First-principles data

Calculations on Mg14MnAl (Amm2) with r²SCAN yield a Mg–Al nearest-neighbor distance of 3.02 angstrom, a Mg–Mn nearest-neighbor distance of 3.02 angstrom and a nearest-neighbour Mg–Mg distance of 3.05 angstrom.
With r2SCAN shifted to the HSE06 gap + spin-orbit coupling, we obtain for Ra2Ca2Bi2S (I4/mmm) a calculated absorption onset energy minus bandgap of 0.11 eV, a direct absorption onset at α = 10 μm⁻¹ of 1.53 eV, a coefficient of direct absorption for 589 nm light of 28 per μm and an ideal solar cell efficiency for a 0.5 μm thick absorber with direct absorption only of 11.6 %.
Calculations on CoNiPt2 (P4/mmm) with r²SCAN yield a Co–Pt nearest-neighbor distance of 2.64 angstrom and a Ni–Pt nearest-neighbor distance of 2.64 angstrom.
With r2SCAN shifted to the HSE06 gap, we obtain for Sr2ScO3F (P4/nmm) a direct absorption onset at α = 1 μm⁻¹ of 6.00 eV, a calculated absorption onset energy minus bandgap of 0.78 eV, a direct absorption onset at α = 10 μm⁻¹ of 6.32 eV, a coefficient of direct absorption for 589 nm light of 0.00 per μm and an ideal solar cell efficiency for a 0.5 μm thick absorber with direct absorption only of 0.0 %.
With r²SCAN, we obtain for NiBi2 (C2/m) a ħω_p (intraband, unscreened) of 4.17 eV, a smallest principal value of unscreened ħω_p of 3.46 eV, a ħω of the lowest plasmon of 16.10 eV, a plasmonic quality factor −ε_1/ε_2 at 633 nm of 0.07, a solar absorptance α_s (opaque) of 39 % and a daylight transmittance of a 10 nm film of 17 %.
With r²SCAN, we obtain for CsFeInH6 (P312) a formation energy relative to the convex hull of 45 meV per atom, a cohesive energy E_c of 2.49 eV atom⁻¹ and a calculated density of 4.30 g/cc.
Calculations on Fe2NiAu (P4/mmm) with r²SCAN yield an interband ε_2 at 0.5 eV of 25, an interband ε_2 at 0.75 eV of 24, an interband ε_2 at 1 eV of 20, an interband ε_2 at 1.25 eV of 20, an interband ε_2 at 1.5 eV of 24 and an interband ε_2 at 2 eV of 19.
Calculations on Hg2PdNpO6 (C2/m) with r2SCAN+U yield a calculated minimum direct band gap of 1.27 eV and a calculated fundamental gap including spin–orbit effects of 1.19 eV.
Calculations on mercury(I) hydride (Fddd) with HSE06 yield a calculated E_gap of 0.00 eV.
With r2SCAN+rVV10, we obtain for the 121Sb nuclear gamma resonance (NGR) spectrum of AcPdSb (P6_3/mmc) a Sb isomer shift δ (vs. InSb) of 1.95 mm/s, a Mössbauer quadrupole coupling of antimony of 4.38 mm/s, a principal EFG component V_zz at the Sb site of -10.0 ×10²¹ V/m² and a Sb quadrupolar asymmetry parameter η_Q of 0.00.
Calculations on CoGa2 (I4/mmm) with r²SCAN yield an unscreened plasma frequency of 2.86 eV, a root-mean-square Fermi velocity of 3.51 ×10⁵ m/s, a resistivity–mean free path product (ρλ) of 24.1 ×10⁻¹⁶ Ω m², a minimum plasma energy ħω_p of 2.21 eV, a largest intraband plasma frequency of 3.14 eV and a resistivity–mean free path product along the best axis of 20.5 ×10⁻¹⁶ Ω m².
Calculations on CdCrPuO6 (P-31c) with r2SCAN+U yield a per-atom electron population of the occupied Cd(4d) states of 9.9, a centroid of the occupied Cd 4d PDOS (E_VBM = 0) of -7.21 eV, a per-atom electron population of the occupied Cr(3d) states of 4.0, a centroid of the occupied Cr 3d PDOS (E_VBM = 0) of -2.59 eV, a per-atom electron population of the occupied Pu(6d) states of 1.6 and a centroid of the occupied Pu 6d PDOS (E_VBM = 0) of -4.62 eV.